CaBi2TeO8 (space group Cmmm) by r2SCAN meta-GGA => ε_2^inter(3 eV) 2.8, ε_2^inter(5 eV) 3.4
Pt₇Rh₃ (space group C2/m) by r2SCAN meta-GGA => normalized volume derivative of the magnetic moment, (V/M)(dM/dV) 7.39, B 240 GPa
L10 IrV (space group P4/mmm) by r2SCAN meta-GGA => density of states at the Fermi level 0.78 per eV per atom
MoWV₂C₃ (space group Cm) by r2SCAN meta-GGA => real relative permittivity (n² − k²) at 633 nm 0.78, absorptive part ε_2 of the complex permittivity for 633 nm light 22
Ga₂Ca₅ (space group Ibam) by r2SCAN meta-GGA => reflectance at 450 nm 58 %, reflectance at 550 nm 58 %, reflectance at 633 nm 58 %, reflectance at 650 nm 58 %
Ir₅RhHf₆ (space group C2/m) by r2SCAN meta-GGA => CIE L* 76, CIELAB red-green coordinate a* -1, b* value 7, C* (CIELAB color) 7
NiNaCs₂Br₆ (space group P3̄m1) by r²SCAN+U+rVV10 => site-resolved magnetic moment (Ni) 1.45 Bohr magnetons, site-resolved magnetic moment (Br) -0.06 Bohr magnetons
PdZn8 (space group I4/mmm) by r2SCAN meta-GGA => unscreened free-electron (Drude) plasma energy 7.96 eV, smallest eigenvalue of the unscreened plasma frequency tensor 7.49 eV, position of the lowest plasmon resonance 12.30 eV, plasmonic figure of merit −ε′/ε″ at 633 nm 1.0, solar absorptance of an opaque sample 22 %, daylight transmittance of a 10 nm film 17 %
CuSH (space group P2₁) by r²SCAN+rVV10 => average Bader volume of Cu 14.3 Å^3, average Bader volume of H 5.6 Å^3, average Bader volume of S 22.4 Å^3
IrF3 (space group C2/m) by HSE06 hybrid DFT => theoretical E_g 3.71 eV
Ga₉Rh₂Mg₃ (space group Immm) by r2SCAN meta-GGA => average Bader volume of Mg 6.5 Å^3, average Bader volume of Rh 20.5 Å^3, average Bader volume of Ga 19.1 Å^3
Ni₅MnP (space group P4/mmm) by r2SCAN meta-GGA => heat of formation -0.34 eV per atom
Mg₂₃Y₆Ge (space group Fm3̄m) by r2SCAN meta-GGA (remark: metallic, and in good metals electrons carry most of the heat) => B/G 1.82, P-wave velocity V_P 5.38 km s⁻¹, shear sound velocity 3.03 km s⁻¹, Debye-averaged speed of sound 3.37 km s⁻¹, Θ_D 346 K, minimum lattice contribution to the thermal conductivity 0.76 W/(m K)
Zn₆AgLa₂ (space group Fm3̄m) by r2SCAN meta-GGA => avg. Bader charge (La) 1.35 e, avg. Bader charge (Ag) -0.59 e, avg. Bader charge (Zn) -0.35 e
CrCu₂Ba₂F₁₂ (space group P1̄) by r²SCAN+U => theoretical E_g 0.06 eV
GaPd₆Ge (space group P4/mmm) by r2SCAN meta-GGA => CIE L* 86, CIELAB red-green coordinate a* -2, b* value 3, C* (CIELAB color) 4